Calculated properties

K2Au2Se3 (C2/c); r2SCAN+rVV10; Au quadrupolar coupling constant C_Q (absolute value) 659 MHz; highest zero-field quadrupole resonance frequency of the Au nuclei 329 MHz
tetragonal GaIrPdTi (I-4m2, no. 119); r2SCAN; Ir quadrupolar coupling constant C_Q (absolute value) 159 MHz; highest zero-field quadrupole resonance frequency of the Ir nuclei 79.3 MHz; V_zz at the Pd nucleus 0.18 ×10²¹ V/m²; Pd quadrupolar coupling constant C_Q (absolute value) 2.82 MHz; highest zero-field quadrupole resonance frequency of the Pd nuclei 0.847 MHz
Ca3NiCu (P21/m); r2SCAN; Cu quadrupolar coupling constant C_Q (absolute value) 7.89 MHz; highest zero-field quadrupole resonance frequency of the Cu nuclei 3.97 MHz
HgPdIr2O6 (Cmmm); r2SCAN; Ir quadrupolar coupling constant C_Q (absolute value) 212 MHz; highest zero-field quadrupole resonance frequency of the Ir nuclei 109 MHz
RbAuThTe3 (Cmcm); r2SCAN+rVV10; Au quadrupolar coupling constant C_Q (absolute value) 56.2 MHz; highest zero-field quadrupole resonance frequency of the Au nuclei 28.3 MHz
tetragonal HfIr2LaZn (I-4m2, no. 119); r2SCAN; Hf quadrupolar coupling constant C_Q (absolute value) 401 MHz; highest zero-field quadrupole resonance frequency of the Hf nuclei 85.9 MHz; V_zz at the Ir nucleus -23.8 ×10²¹ V/m²; quadrupole asymmetry parameter for iridium 0.51; Ir quadrupolar coupling constant C_Q (absolute value) 470 MHz; highest zero-field quadrupole resonance frequency of the Ir nuclei 245 MHz
tetragonal Au2CaPd6 (P4_2/mnm, no. 136); r2SCAN; Au quadrupolar coupling constant C_Q (absolute value) 108 MHz; highest zero-field quadrupole resonance frequency of the Au nuclei 54.7 MHz
tetragonal IrNi2Sc5 (I4/mcm, no. 140); r2SCAN; Ir quadrupolar coupling constant C_Q (absolute value) 304 MHz; highest zero-field quadrupole resonance frequency of the Ir nuclei 152 MHz
SrPt2GeSi (P4/nmm); r2SCAN; Ge quadrupolar coupling constant C_Q (absolute value) 2.91 MHz; highest zero-field quadrupole resonance frequency of the Ge nuclei 0.485 MHz
orthorhombic Ba6GaPd2 (Fmmm, no. 69); r2SCAN+rVV10; Ga quadrupolar coupling constant C_Q (absolute value) 4.57 MHz; highest zero-field quadrupole resonance frequency of the Ga nuclei 2.63 MHz
MgRh4Ir (C2/m); r2SCAN; Ir quadrupolar coupling constant C_Q (absolute value) 76.1 MHz; highest zero-field quadrupole resonance frequency of the Ir nuclei 39.8 MHz
BaCa2MgPd (P4/mmm); r2SCAN; Ca quadrupolar coupling constant C_Q (absolute value) 4.66 MHz; highest zero-field quadrupole resonance frequency of the Ca nuclei 0.998 MHz; V_zz at the Mg nucleus -3.06 ×10²¹ V/m²; quadrupole asymmetry parameter for magnesium 0.00; Mg quadrupolar coupling constant C_Q (absolute value) 14.7 MHz; highest zero-field quadrupole resonance frequency of the Mg nuclei 4.42 MHz
orthorhombic CeHgRbSe3 (Cmcm, no. 63); r2SCAN+rVV10; Hg quadrupolar coupling constant C_Q (absolute value) 181 MHz; highest zero-field quadrupole resonance frequency of the Hg nuclei 91.5 MHz
CsAuI4 (C2/c); r2SCAN+rVV10; Au quadrupolar coupling constant C_Q (absolute value) 146 MHz; highest zero-field quadrupole resonance frequency of the Au nuclei 74.3 MHz
rhombohedral HfHgS2 (R3m, no. 160); r2SCAN+rVV10; Hf quadrupolar coupling constant C_Q (absolute value) 209 MHz; highest zero-field quadrupole resonance frequency of the Hf nuclei 44.7 MHz
orthorhombic Ir2NbTi3 (Cmmm, no. 65); r2SCAN; Ir quadrupolar coupling constant C_Q (absolute value) 276 MHz; highest zero-field quadrupole resonance frequency of the Ir nuclei 138 MHz